Computed values

* (101) TiAs₂ surface (I4/mcm, #140): r2SCAN meta-GGA specific surface energy 0.85 J/m^2